Calculated properties

At the HSE06 level, the (11-20) surface of HfZrTi2N4 in R-3m (7.8 Å film) shows a calculated energy band gap of 0.00 eV.
At the HISS+SOC level, Bi5SbS3Te6 in Cm (remark: doubtful: the gap is so narrow that the bands may be crossed or inverted) shows a calculated energy band gap of 0.10 eV.
According to GGA-PBEsol, the Au3Sn2Sb2 (110) surface in C2/m (film thickness 4.0 Å) has a calculated energy band gap of 0.00 eV.
At the HSE06 level, YbAgGe in P-62m shows a calculated energy band gap of 0.00 eV. When it is measured, the band gap is 0 eV (ZrNiAl type, a metal, no gap).
According to HISS, Tl5BiTe4 in C2/m has a calculated energy band gap of 0.71 eV.
According to mTASK, ordered Mg2Si0.5Ge0.5O4 in F-43m has a calculated energy band gap of 6.25 eV.
At the optB88-vdW level, the (010) surface of ScHfAu4 in C2/m (7.0 Å film) shows a calculated energy band gap of 0.00 eV.
According to HSE06, ordered Ta0.5Nb0.5As0.25P1.75 in P1 has a calculated energy band gap of 0.00 eV.
At the r²SCAN level, the PtNi4Cu4 (100) surface in I4/mmm (film thickness 11.4 Å) shows a calculated energy band gap of 0.00 eV.
According to HSE03, a (101) film of YNi2Cu4 (about 8 Å thick (on the ordered crystal's own axes), with Ag for the outermost Cu) has a calculated energy band gap of 0.00 eV.
At the HSE12s level, AgPbI3 in Cmc21 shows a calculated energy band gap of 3.12 eV.
At the HISS level, the PtNi3Al4 (100) surface in I4/mmm (film thickness 4.1 Å) shows a calculated energy band gap of 0.00 eV.